| Crystal | Case | Theory | Remark | Transition level above valence band of monolayer WS2 (+1/0) [eV] |
|---|---|---|---|---|
| O vacancy near the a-HfO2/monolayer-WS2 interface | layer: amorphous HfO2, distance from interface 1: 6.1 Å, bonded atoms: 3 Hf | HISS | one site in one model; one charge is only metastable; the same calculation in HSE06 missed its lab check | 2.96 |